Simulation summary

According to PET-OMat-S (machine-learned potential), tetragonal Fe$_2$Pt$_3$Ni [P4/mmm, no. 123] has a modulus of rigidity (Hill average) of 84.34 GPa, a Young's modulus (Voigt–Reuss–Hill average) of 217.4 GPa, a c$_{11}$ of 313.7 GPa, a c$_{12}$ of 55.70 GPa, a c$_{13}$ of 136.7 GPa and a c$_{33}$ of 262.5 GPa.
At the HSE06 level, orthorhombic CsRbTlCl$_5$ [Imm2, no. 44] shows an enthalpy of mixing ΔH$_{mix}$ from the I4mm end members Cs$_2$TlCl$_5$ and Rb$_2$TlCl$_5$ of 1.852 meV per atom.
According to r2SCAN0, ilmenite-type magnesium metastannate has a calculated E$_g$ of 5.77 eV. In the lab, MgSnO3 (phase not stated) shows an optical gap of 3.38 eV (film, direct allowed, spray-deposited from 1:1 Mg:Sn solution, annealed at 500 C, Tauc plot).
At the r2SCAN+SOC level, the point defect As$_{N}$ in hexagonal Ti$_4$SnSiN$_2$ [P-6m2, no. 187] (1 in every 8 substituted) shows a density of states within about 0.4 eV of the Fermi energy of 0.589 states/eV per atom.